Formula & Space group & System & Functional & Substitutional energy [eV] \\
\hline
NbMo7 & P4/mmm & V substituting for Mo (site 1 of 4), 1 in 28 & hybrid DFT (HSE06) & -0.4 \\
Sc$_4$YO & Cmcm & substitutional Ta impurity at the Y site, 1 out of 4 & BEEF-vdW & 0.3 \\